Computed values

Within r2SCAN, hexagonal Hf₅In in P6̄2m, #189 is found to have a formation energy per atom of -0.09 eV atom⁻¹.